At the LAK on r²SCAN geometries level, a Zn atom (bonded to 5 O; 3.70 Å from the defect) at interstitial H (charge +1; as a hydroxyl; nearest metals Zn at 2.4 Å, Ga at 2.6 Å, Ga at 2.6 Å, In at 3.1 Å and Zn at 3.2 Å) in InGaZnO₄ in a low-density amorphous state at 5.53 g/cm³ (remark: such values missed their lab check; a learned potential made the glass) shows a ⁶⁷Zn quadrupole coupling constant (C_Q) of -21.0 MHz.